DFT results

rhombohedral Br2P4Si4Zn (R-3m)
functional: r²SCAN
cell volume per atom: 22.7 Å³ per atom

rhombohedral AsLa2LiO6 (R-3)
functional: r²SCAN
formation energy from the elements: -2.85 eV atom⁻¹

Ni2SiSe (P-6m2)
functional: GGA-PBE
magnetic moment: 0.00 μB per atom

LaCrO4 (P21/c)
functional: r²SCAN
transport spin polarization for the optimal current direction: 0.0 %
largest altermagnetic band splitting: 0.00 eV
average AM spin splitting: 0.000 eV
energy gain of the most stable altermagnetic configuration over the lowest non-altermagnetic one: -2.3 meV per magnetic atom

trigonal I2V (P-3m1)
functional: PBE+D3
crystallographic density D_x: 5.60 g/cm³
expt.: density = 5 g/cm³ (273 K)

trigonal AsLiSe3Sr4 (P3m1)
functional: HSE
calculated band-gap energy: 1.99 eV

monoclinic Na5O8SV (Pc)
functional: DD-r²SCANH
calculated band-gap energy: 8.42 eV

cubic Fe4HfLu (F-43m)
functional: r²SCAN
cell volume per atom: 15.0 Å³ per atom

orthorhombic NiPtTa (Pbcm)
functional: r²SCAN
crystallographic density D_x: 16.42 g/cm³
decomposition energy (negative if stable): 39 meV atom⁻¹
atomization energy per atom: 6.65 eV atom⁻¹
DOS at the Fermi level: 0.39 per eV per atom

orthorhombic I4Li2Pt (Cmcm)
functional: r²SCAN+D4
magnetic moment: 0.00 μB per atom

rhombohedral CdCsCu3F12 (R3m)
functional: r²SCAN
calculated band-gap energy: 1.04 eV

tetragonal B2Ce3N3Ni2 (I4/mmm)
functional: GGA-PBE
crystallographic density D_x: 7.69 g/cm³
decomposition energy (negative if stable): -6 meV atom⁻¹
atomization energy per atom: 6.20 eV atom⁻¹
DOS at the Fermi level: 1.02 per eV per atom

tetragonal Ag3PSe4 (I-4)
functional: vdW-DF-cx
crystallographic density D_x: 6.56 g/cm³
decomposition energy (negative if stable): 74 meV atom⁻¹

rhombohedral GeO3Ti (R-3)
functional: r²SCAN+rVV10
formation energy from the elements: -2.48 eV atom⁻¹

trigonal Mn3Rh4Sb3 (P-3m1)
functional: r²SCAN+rVV10
crystallographic density D_x: 9.03 g/cm³
decomposition energy (negative if stable): -4 meV atom⁻¹
atomization energy per atom: 4.72 eV atom⁻¹
DOS at the Fermi level: 0.35 per eV per atom

orthorhombic Cu2LiPS4 (Pmn21)
functional: r²SCANh
formation energy from the elements: -0.65 eV atom⁻¹